Simulation summary

compound, symmetry, functional, result
Au4In3, I4/mmm, r²SCAN, worst-axis resistivity scaling figure of merit ρ0 × λ 20.0 ×10⁻¹⁶ Ω m²
K(H₂SO₄)(HSO₄), "P2₁/c, monoclinic", HSE06, calculated electronic band gap 7.73 eV
Ba₂LaPaAs₄, "P2/m, monoclinic", r2SCAN+rVV10, average volume per atom 31.2 Å³/atom
Mg₂AsN₃, "Cmc2₁, orthorhombic", HSE06, calculated smallest direct gap 4.22 eV; bandgap calculated with spin–orbit coupling (SOC) 4.10 eV
CmSCl, P21/c, r2SCAN+rVV10, me* (DOS) 5.9 m_0; CB effective density of states at 300 K 3.6e+20 cm^-3; spacing of the two lowest conduction bands in the spin channel of the CBM 0.00 eV; mh 1.1 m_0; hole density-of-states effective mass 3.1 m_0; effective density of states in the valence band at 300 K 1.4e+20 cm^-3
Rb₅LiO₂Se, "P4/mmm, tetragonal", r2SCAN+rVV10, me* (DOS) 0.43 m_0; CB effective density of states at 300 K 7.1e+18 cm^-3; spacing of the two lowest CBs 2.04 eV; mh 2.8 m_0; hole density-of-states effective mass 8.4 m_0; effective density of states in the valence band at 300 K 6.1e+20 cm^-3
Cu₂Au₆Ge, "C2/m, monoclinic", r²SCAN, K0 134 GPa
Cs₃Ag(PO₄)₂, "C2/m, monoclinic", r²SCAN, "bandgap (r2SCAN, SOC not included) 1.08 eV"